Simulation summary

TiFeSi (Pnma) was studied in PBEsol, where its density of states within about 0.4 eV of the Fermi level equals 0.562 states/eV per atom.